Simulation summary

cubic perovskite AgNiF3 (Pm-3m) was studied in r²SCAN, where its density equals 6.08 g/cm³, its energy above competing phases equals 23 meV/atom and its cohesive energy equals 3.84 eV/atom.
Within r²SCAN, intermetallic SrZnSn (P6_3/mmc) is found to have a density of 5.33 g/cm³, an energy above competing phases of -48 meV/atom, a cohesive energy of 2.80 eV/atom and a states at Fermi level of 0.13 per eV per atom.